When a (101)-oriented Si3C surface in No. 115 (terminated by SiC over Si) is calculated with r²SCAN, the work function is 4.03 eV.
We ran r²SCAN on a (101)-oriented MnCoGa surface in No. 107 (terminated by half a layer of Mn over Ga) and found that its work function is 3.93 eV.
When the (100) surface of Y2MgGe2 in P4/mbm (ending in half a plane of Mg over Ge) is calculated with r²SCAN, the work function is 3.85 eV.
When the (10-1) surface of Ruddlesden–Popper La4Co3O10 in P21/c (ending in O (out of LaO2) over La0.5O0.5 (out of LaO2), La0.5O1.5 (out of LaO2), Co, LaO (out of LaO2), O, Co, O, LaO2, Co, LaO2, LaO2, Co, LaO2 and O) is calculated with r²SCAN, the work function is 3.94 eV.